Calculations on As substituting for N neighboring Ca substituting for Ga (As_N–Ca_Ga) in gallium(III) nitride (GaN) (charge +2, spin 1/2, about C1 symmetry, nucleus: Ga with 3 N at 1.91 to 1.93 Å and 1 As at 2.36 Å, 2.36 Å from the atom with the most spin) with PBEsol on HSE06 geometries (remark: the isotropic part lacks core polarization) yield an isotropic ⁶⁹Ga hyperfine coupling a of -0.19 MHz and an axial ⁶⁹Ga hyperfine coupling b (A∥ = a + 2b) of 10.9 MHz.

With DD-PBE0 on HSE06 geometries, we obtain for a technetium-on-gallium substitution in monoclinic Ga₂O₃ (charge +1, spin 3/2, on the Ga site with 6 O at a mean 2.00 Å, about Cs symmetry, nucleus: Ga with 4 O at 1.82 to 1.86 Å, 3.38 Å from the atom with the most spin, mean of 2 alike, the higher in isotropic coupling's size of 2 such) (remark: the isotropic part lacks core polarization) an isotropic ⁶⁹Ga hyperfine coupling a of 16.4 MHz and an axial ⁶⁹Ga hyperfine coupling b (A∥ = a + 2b) of 1.25 MHz.